Simulation summary

rev-vdW-DF2 run on formation of solid Ti5Si3 via 5 Ti(CH3CH(CH3)O)4(g) + 6 SiH3Cl(g) → Ti5Si3(s) + 20 CH3C(CH3)O(g) + 3 SiH2Cl2(g) + 16 H2(g) (remark: this method missed its lab check, putting depositions too far uphill) finished: ZPE-uncorrected reaction energy (electronic energies only) = 29.09 eV, Gibbs free energy of reaction at 200 °C and 1 bar partial pressure of each gas = 5.37 eV, Gibbs free energy of reaction at 300 °C and 1 bar partial pressure of each gas = 1.19 eV, Gibbs free energy of reaction at 400 °C and 1 bar partial pressure of each gas = -2.99 eV
r2SCAN+rVV10 run on CuBr(110), reaction Cu* + Br* + CO(g) → Cu vacancy + CuBr(CO)(g) at a top Cu atom (originally bonded to 3 Br), in-plane supercell area: 1.78 nm2 (remark: not checked against measurements; the whole slab distorted, so it may not be the real surface) finished: energy change of the overall reaction per etched atom = 0.65 eV
DD-PBE0 on HSE06 geometries run on C in Fd-3m, Hg on C's site, charge 0, spin 1, about C2v symmetry, nucleus: C with 4 C at 1.50 to 1.57 Å, 1.5 Å from the atom with the most spin, mean of 2 alike finished: carbon-13 contact hyperfine coupling = -6.98 MHz, axial component b of the carbon-13 hyperfine tensor (A∥ = a + 2b) = 0.79 MHz, ∫(ρ↑ − ρ↓) dV over the atom's Voronoi cell = 0.009 electrons
r2SCAN meta-GGA run on beta-trisilicon tetranitride, vacancy–carbon defect pair (V_N–C_Si), N site, CN = 3 (Si), d_avg = 1.74 Å, M = 1 μB (q = -2), 0 μB (q = -3), metastable at q = -3 (remark: the same atoms are lower as another defect; this method missed its lab check) finished: transition level ε(3-/2-) measured from the VBM = 4.98 eV, transition level ε(3-/2-) measured down from the CBM = 0.01 eV
RPBE//rev-vdW-DF2 run on SiH2I2 adsorbed on Si-terminated MnP-type RhSi(011) (axes b < a < c) precovered with 4.4 CH2CHCH2 per nm², periodic surface cell of 1.58 square nanometres (remark: the same calculation in rev-vdW-DF2 missed its lab check on clean surfaces) finished: energy of adsorption (negative = exothermic) = 0.25 eV
r2SCAN with semicore states run on a-InZnO (In:Zn = 1:5), In atom (bonded to 5 O at 2.08 to 2.28 Å), pristine structure from quench run 3 (remark: such values missed their lab check, which had only other elements; a learned potential made the glass) finished: ¹¹⁵In NQCC (C_Q) = 388 MHz
RPBE on rescaled r2SCAN geometries run on tetragonal Ru2Al3 in I4/mmm, #139, isolated [100] wire in vacuum, 0.47 nm in diameter,, longitudinal transport at 300 K, one 4-atom Al2Ru2 unit per period (remark: not checked against measurements; functionals differ widely on its moments) finished: ballistic conductance at -0.2 eV relative to the Fermi level = 3.07 G₀, ballistic conductance at -0.1 eV relative to the Fermi level = 3.25 G₀, ballistic conductance at +0.1 eV relative to the Fermi level = 3.30 G₀, ballistic conductance at +0.2 eV relative to the Fermi level = 2.63 G₀
DFT-LDA run on lutetium-doped ZrO2 in the polar Pca2_1 phase, Lu on 6.25% of cation sites with compensating V_O on 1.56% of O sites, (111) film, -2% biaxial strain, Zr30Lu2O63 SQS cell, homogeneous polarization switching via Pbcm with O crossing the cation planes (remark: the same calculation in r2SCAN+rVV10 missed its lab check; real films switch at far lower fields) finished: intrinsic Ec from the steepest slope of the path (forward) = 15.8 MV/cm, backward intrinsic coercive field (maximum-slope estimate from the switching path) = 15.3 MV/cm
RPBE run on elemental silicon in Fd-3m, #227, periodically ordered alloy containing 1 N_Si per 16 Si lattice sites, R3m Si15N cell, zero net charge, (111)[11-2] shear deformation with all other strains free to relax (remark: the structure may change to another form before the highest stress; the cell distorts with no load, and only one orientation of that was followed) finished: true stress in shear at 33.7% strain = 4.76 GPa, true stress in shear at 37.2% strain = 4.40 GPa
DFT (PBEsol) run on a-InGaZnO4 (6.9 OH/nm²), band of the symmetric Si-Cl stretch of Cl bonded to Si (mixed with the skeletal bend at Si bonded to two Cl, O and Si; Si-Si stretch of Si bonded to three Cl and Si; the 3rd highest in wavenumber of 3 such; one mode per cell) at the reacting site after the step O-H* + Si2Cl6 → O-Si(SiCl3)Cl2* + HCl (SiCl3 = trichlorosilyl), slab model with a cell area of 1.2 nm² (remark: one small patch, and a learned potential made the glass; the product may have lower forms) finished: bond length averaged over the stretching bonds = 2.060 Å
r2SCAN meta-GGA run on a-InGaO (In:Ga = 1:2), O atom (bonded to 1 In and 3 Ga; to 1 In and 2 Ga without the defect; 2.40 Å from the defect) at an O vacancy with one H 2.7 Å away (charge -1; as H on metal; the missing O was bonded to 1 In and 2 Ga; the metals nearest to the vacant site are Ga at 0.8 Å, In at 2.3 Å, Ga at 2.8 Å, Ga at 3.2 Å and Ga at 3.5 Å) (remark: such values missed their lab check; a learned potential made the glass; metals trap two of the electrons, and in HSE06 such forms are almost never as stable as charge +1) finished: ¹⁷O quadrupolar coupling constant C_Q = 4.39 MHz, asymmetry parameter η of the electric field gradient tensor = 0.37
DD-PBE0 on HSE06 geometries run on monoclinic zirconium(IV) oxide in P2_1/c, #14, tantalum–strontium defect pair (Ta_Zr–Sr_Zr), charge 0, spin 1/2, about C1 symmetry, nucleus: Zr with 7 O at 2.04 to 2.31 Å, 3.91 Å from the atom with the most spin (remark: this charge is never the stable one; the isotropic part is numerically unsure by about 3 MHz; the isotropic part lacks core polarization) finished: ⁹¹Zr Fermi contact term A_iso = -7.40 MHz
LDA + Kubo-Greenwood on PBEsol geometries run on cubic wolfram in Im-3m, #229, random substitution of tungsten by zirconium, c = 6.0/100 per lattice site, no phonons, direction-averaged (remark: the extrapolation to zero broadening is over 20% unsure; spin-orbit coupling, which is left out, would probably raise it) finished: residual electrical resistivity = 8.0 μΩ·cm, ratio of residual resistivity ρ0 to defect content = 1.3 μΩ cm per % of sites
r2SCAN meta-GGA run on monoclinic hafnium(IV) oxide in P2_1/c, #14, zirconium–fluorine defect pair (Zr_Hf–F_O), charge +1, on the O site with 3 Hf at 2.04 to 2.14 Å, atom: Zr with 6 O at 2.04 to 2.22 Å and 1 F at 2.30 Å, part of the defect finished: QTAIM atomic charge of Zr in the ground state = 2.67 e
r2SCAN-D4//rev-vdW-DF2 run on solid CdBr2, layered structure, space group R-3m, 1 formula unit per primitive cell (remark: the same calculation in rev-vdW-DF2 missed its lab check on differences between like compounds; melting and decomposition are ignored; the volume may be wrong, to judge by measurements) finished: log10(p_vap/Pa) at 25 °C = -15.2, log10(p_vap/Pa) at 350 °C = -0.2, log10(p_vap/Pa) at 400 °C = 0.8, log10(p_vap/Pa) at 450 °C = 1.6, sublimation temperature at 1 Torr vapor pressure = 755 K
rev-vdW-DF2//r2SCAN+rVV10 run on Ge(100)-(2×1):H with one H per dimer atom, etch step (*Ge)GeF3 → *GeF + GeF2(g) (GeF2 leaving; once the site has reacted with 2 HF), lateral cell size: 1.28 nm² (remark: r2SCAN+rVV10 missed its lab check on barriers) finished: activation energy = 0.75 eV, overall activation energy (maximum energy rise from any state to any later state, desorption included) = 0.87 eV